[r²SCAN] tetragonal LaCo₂ in I4₁/amd: net spin moment = 0.78 μB/atom
[r²SCAN] tetragonal Mn₈Ge in I4/mmm (remark: the magnetic order is undecided): net spin moment = 0.00 μB/atom
[r²SCAN] monoclinic BeSc₂SiN₄ in P2₁: net spin moment = 0.00 μB/atom
[r²SCAN+rVV10] cubic HfP in Fm-3m: net spin moment = 0.00 μB/atom
[r²SCAN] monoclinic Sc₆Si in P2₁ (remark: the magnetic order is undecided): net spin moment = 0.35 μB/atom
[r²SCAN] HfMnB4 in Cmmm: net spin moment = 0.00 μB/atom
[HSEsol] tetragonal Li₄BeSe₃ in I4₁/a: net spin moment = 0.00 μB/atom
[r²SCAN+U] tetragonal Ti₂TcO₆ in P4₂/mnm: net spin moment = 0.00 μB/atom
[r²SCAN+U] CuAuCrO5 in Pbcm (remark: the magnetic order is undecided): net spin moment = 0.00 μB/atom
[r²SCAN+U] triclinic Cu₂MnFeO₄ in P-1: net spin moment = 0.00 μB/atom
[r²SCAN] rhombohedral ThHf₂Fe₉ in R3m: net spin moment = 1.63 μB/atom
[r²SCAN] orthorhombic GaSi₂ in Cmmm: net spin moment = 0.00 μB/atom